SnSi2 (Fm-3m) / DFT (LDA) (remark: doubtful: it includes the strain energy of another functional's geometry) / formation energy 0.72 eV per atom
NaAu7O4 (C2/m) / DFT-PBE / hole mass (harmonic mean over directions) 0.455 m_e
KLaTi2O6 (Amm2) / MACE-MPA-0 (machine-learned potential) / volume 12.3 Å³ per atom
FeCuZn$_{4}$ (P6/mmm, no. 191) / DFT-PBE / volume 13.6 Å³ per atom